Calculated properties

Compound, System, Theory, Remark, Result
"hydroxylated monoclinic HfO2(-111), with 2.3 terminal OH and 2.3 bridging OH per nm²", "surface O atom (bonded to Hf, and to Si of the adsorbate; accepting an H bond from O; level with the adsorbate-free surface's top heavy atom) beside the adsorbed product of the step O-H* + SiCl4 → O-SiCl3* + HCl, coverage 0.76 per nm²", r2SCAN on r2SCAN+rVV10 geometries, the product may have lower forms, "net Bader charge of the oxygen atom in the ground state -1.46 e; final-state Bader charge of O, including the core-hole charge -0.85 e"
α-aluminum oxide, "O-Cl pair (O_i–Cl_O), charge +1, atom: O with 1 O at 1.42 Å and 2 Al at 1.74 to 1.91 Å, part of the defect", r2SCAN, -, net Bader charge on O in the ground state -0.83 e; Δq_Bader(O) relative to the pristine bulk 0.84 e
low-cristobalite SiO2 (101) facet carrying trimethylsilyloxy groups at 2.4/nm² and OH at 2.4/nm², "O atom (in C5H2F6O2; bonded to C, and to Si of the surface; accepting an H bond from O) of reacted hexafluoroacetylacetone (enol) (turned into C6H5F6O2 (with CH3 from the slab, on Si)), coverage 0.61 per nm²", r2SCAN on r2SCAN+rVV10 geometries, one of several forms of this termination; other products may be lower, "net Bader charge of the oxygen atom in the ground state -1.39 e; final-state Bader charge of O, including the core-hole charge -0.80 e; screening electrons gained by the adsorbate with the core hole (Bader count, which overstates charge transfer) 0.33"